According to HSE06, Sr3GeO (Pnma) has a magnetic moment per atom of 0.00 Bohr magnetons per atom.
According to r2SCAN, Ga2Re (Fddd) has a maximum local moment m_max of 0.40 μ_B, a spontaneous magnetization of 0.13 T, a modulus of the electron spin polarization P(E_F) of 32 % and an energetic preference for ferromagnetism over the lowest-lying alternative ordering of 7 meV per magnetic atom.
At the r²SCAN+rVV10 level, magnesium carbodiimide (MgCN2) (R-3m) shows a shear modulus of 27 GPa and an E-modulus of 76 GPa.
According to r²SCAN+rVV10, the (201) surface of Tl2Pb2Te3 (C2/c) has a surface energy per unit area of 0.32 J/m2.
According to HSE06, Sr5Nb3O12F (P63/m) has a theoretical minimum direct band gap of 6.11 eV.
At the r²SCAN+rVV10 level, Bi2RbBr7 (P-1) shows a shear modulus of 6 GPa and an E-modulus of 16 GPa.
According to r²SCAN+rVV10, MoHoO4Br (C2/m) (remark: 4f levels left out) has a theoretical band gap of 1.81 eV.
At the r2SCAN level, the (221) surface of TmIr (Pm-3m) shows a surface energy per unit area of 1.91 J/m2.
According to HSE06, Ta3BiO9 (Pnma) has a theoretical minimum direct band gap of 4.14 eV.
At the r2SCAN level, interstitial S in Zr4CN3 (R-3m) (remark: with one N atom pushed out of its site, with the framework broken) shows a binding energy of an extra sulfur atom to the host lattice of -4.05 eV.
According to r2SCAN, the (110) surface of Nb3C (Pmmn) has a surface energy per unit area of 2.76 J/m2.
At the the study of a defect (r²SCAN, against HSE06's band edges) level, interstitial S in lanthanum gallium garnet (La3Ga5O12) (Ia-3d) shows an E_f(defect) at E_F = (E_V + E_C)/2 for the most favorable chemical potentials of 4.43 eV and an interstitial formation energy at mid-gap (elemental reference) of 4.03 eV.
At the LDA level, AlIr2Y2 (Immm) shows a calculated density of 10.18 g/cm³, an energy above the lowest-energy combination of other phases of -20 meV atom⁻¹ and a DOS at E_F of 0.52 per eV per atom.
At the r2SCAN level, ZrAl8Ca3O16 (Cm) (nonmagnetic calculation) shows a calculated density of 3.95 g/cm³, an atomization energy per atom of 6.26 eV atom⁻¹ and a DOS at E_F of 0.273 per eV per atom.
At the r2SCAN level, a dilute W impurity in eta-Hf3N2 shows a dilute heat of solution of W of 1.55 eV, an enthalpy of solution of W at saturation of 1.61 eV and a volume change per W solute atom of -5.9 Å^3.
At the HSEsol level, ordered Bi3In5Te0.25Se11.75 (P1) shows an E_form of -0.46 eV atom⁻¹.